GGA-PBE gives rhombohedral AlInAsSb (R3m) a density of 4.729 g/cm³, a mean distance to the nearest neighbour of 2.646 Å, a lattice constant a of 4.363 Å, a lattice constant c of 21.63 Å and a mean distance from the In site to its 4 nearest neighbours of 2.749 Å. GGA-PBEsol gives pyrite-type rhodium disulfide a density of 6.105 g/cm³, a mean distance to the nearest neighbour of 2.305 Å, a lattice constant a of 5.664 Å and a mean distance from the Rh site to its 6 nearest neighbours of 2.365 Å. Measurements on RhS2 (Pa-3) find a = 5.57 Å (C2 (pyrite type)). GGA-PBEsol predicts that orthorhombic lithium thiogallate (Amm2) has a density of 3.128 g/cm³, a mean distance to the nearest neighbour of 2.330 Å, a lattice constant a of 3.642 Å, a lattice constant b of 3.496 Å, a lattice constant c of 11.74 Å and a mean distance from the Li site to its 4 nearest neighbours of 2.650 Å. As measured, LiGaS2 (Pna21) has a density of 2.94 g/cm³ (calculated X-ray density). GGA-PBEsol gives trigonal Al2In4NSb5 (P3m1) a density of 5.365 g/cm³, a mean distance to the nearest neighbour of 2.560 Å, a lattice constant a of 4.355 Å, a lattice constant c of 21.41 Å and a mean distance from the Al site to its first shell of neighbours of 2.499 Å.